{"formula": "Ba3Ti2SnO9", "sg": "P4/mmm, no. 123", "case": "(100) in-plane biaxial strain of +2.4%", "xc": "rigid-ion Morse (force field)", "E_strain [meV per atom]": 10.91, "average in-plane stress (σ_xx + σ_yy)/2 (tensile > 0) [GPa]": 5.289}
{"formula": "Ga3V3N8", "sg": "P-6, no. 174", "case": "(0001) in-plane biaxial strain of -1%", "xc": "PBEsol", "atomic volume [A^3/atom]": 13}
{"formula": "ordered In0.5Al0.5P", "sg": "P-4m2, no. 115", "case": "under uniaxial strain of +1% in the [001] direction", "xc": "r2SCAN", "E_strain [meV per atom]": 0.544, "uniaxial stress σ (positive in tension) [GPa]": 0.755}
{"formula": "SrIr2", "sg": "Fd-3m", "case": "-3.6% uniaxial strain along [111]", "xc": "PBE", "length of lattice vector a [Å]": 7.725, "mass per unit volume [g/cm³]": 13.62, "mean nearest-neighbour distance [Å]": 2.837, "distance from strontium to the closest atom in its first coordination shell [Å]": 3.138, "first-shell Sr bond distance (max.) [Å]": 3.382, "average lateral strain [%]": 1.251, "observed": "unstrained SrIr2 (C15, Fd-3m): a = 7.7 Å"}
{"formula": "β-AgAlO2", "case": "(010) in-plane biaxial strain of +2.4%", "xc": "PBEsol", "remark": "doubtful", "static ε_r": 10}
{"formula": "Cs2Se", "sg": "P63/mmc", "case": "on the lattice of Cs2S", "xc": "HSE06@PBE", "calculated E_g (direct) [eV]": 3.157}
{"formula": "rock-salt InN", "xc": "WC+SOC", "remark": "doubtful", "near-Fermi-level density of states (DOS, window half-width ≈ 0.2 eV) [states/eV per atom]": 0.022}
{"formula": "CrNiO2", "sg": "P3m1, no. 156", "xc": "PBEsol", "near-Fermi-level density of states (DOS, window half-width ≈ 0.4 eV) [states/eV per atom]": 0.699, "spin polarization near the Fermi level [%]": -42.85, "largest single-site spin moment (m_max) [μB]": 2.942}